Simulation summary

1. Li5 Sb4 Si1 (space group P4/m): r2SCAN E$_{form}$ -0.4 eV per atom
2. Al$_{4}$C$_{3}$ (aluminum carbide) (space group P$\bar{3}$m1): r2SCAN E$_{form}$ -0.2 eV per atom [experiment: Al4C3 (R-3m): formation enthalpy = -209 kJ/mol, or -0.309 eV/atom (298 K)]
3. MgZnSe2 (space group P-4m2): r²SCAN+rVV10 E$_{form}$ -1.1 eV per atom
4. Lu3Cu6ScIn2O12 (space group P-31m): r²SCAN+U E$_{form}$ -2.2 eV per atom
5. Ba1 Pb1 S3 (space group Pnma): r2SCAN E$_{form}$ -1.1 eV per atom
6. Te4 Tl1 Y1 (space group P4/nmm): r²SCAN+rVV10 E$_{form}$ -0.8 eV per atom
7. MoReTc2 (space group P42/mmc): r2SCAN E$_{form}$ 0.1 eV per atom
8. Cu1 Rh1 Te1 (space group Pnma): r²SCAN+rVV10 E$_{form}$ 0.0 eV per atom
9. S2 Se2 Sn1 Sr3 (space group P4mm): r²SCAN+rVV10 E$_{form}$ -1.9 eV per atom
10. stannite Ag2ZnSiSe4 (space group I-42m): HSEsol E$_{form}$ -0.5 eV per atom
11. Ba1 Ge1 Rb2 Te4 (space group I$\bar{4}$2m): r²SCAN+rVV10 E$_{form}$ -1.1 eV per atom
12. YAgZnTe3 (space group R3m): r2SCAN E$_{form}$ -0.9 eV per atom